Within RPBE//r2SCAN+rVV10, the reaction Hf(acac)4* → Hf vacancy + Hf(acac)4(g) at a top Hf atom (originally bonded to 5 F and 1 O) on amorphous HfO2 with 6.7 F per nm² (1.19 nm² cell) (remark: not checked against measurements; a state may be metastable; crowded by its periodic images; one patch of a glass that a learned potential made; the surface is metastable, as it has a lower form) is found to have an E$_{des}$ of the etch product of -0.81 eV.

The reaction Al(N2H4)* + 3 F* → Al vacancy + AlF3(N2H4)(g) at a top Al atom (originally bonded to 5 F) on α-AlF3(01-12) at its fivefold site (1.92 nm² cell) was studied in HSE06-D3(BJ)//r2SCAN+rVV10 (remark: not checked against measurements), where its E$_{des}$ of the etch product equals 5.86 eV.